Co on La's site in hexagonal La2O3 (P-3m1) (charge -2, spin 1, about C1 symmetry, nucleus: La with 7 O at 2.37 to 2.71 Å and 1 Co at 3.10 Å, 3.1 Å from the atom with the most spin) was studied in DFT-HSE06 (remark: hardly checked against measurements for such a metal; the isotropic part lacks core polarization), where its isotropic HFCC for lanthanum-139 equals -3.78 MHz and its anisotropic ¹³⁹La hyperfine coupling constant b (A∥ = a + 2b) equals -0.52 MHz.